- m-hafnium dioxide, complex formed by an oxygen vacancy and niobium substituting for hafnium, at the O site with 3 Hf neighbors (average distance 2.08 Å), spin moment 1 μB in the -2 charge state and 2 μB in the -3 charge state, with the -2 charge state in a metastable structure: r2SCAN meta-GGA (remark: the spin is unsure; such values missed their lab check) relaxation energy (charge -2, from the geometry of charge -3) 0.66 eV, Huang Rhys factor (charge -2, from the geometry of charge -3) 22, effective phonon energy (charge -2, along the -2/-3 configuration coordinate) 20 meV, effective phonon energy (charge -3, along the -2/-3 configuration coordinate) 23 meV